Simulation summary

We ran PBEsol on a neutral Al-on-Ti antisite in TiNbCo4Al2 in P-4m2 (32-atom cell) and found that its density of states within about 0.4 eV of the Fermi energy is 0.775 states/eV per atom.
When rubidium sodium platinum fluoride (RbNaPtF<sub>6</sub>) in P312, No. 149 is calculated with DSH, the calculated widest gap in the density of states around E<sub>F</sub> is 9.378 eV and the calculated energy separation between the highest filled and lowest empty states is 9.378 eV.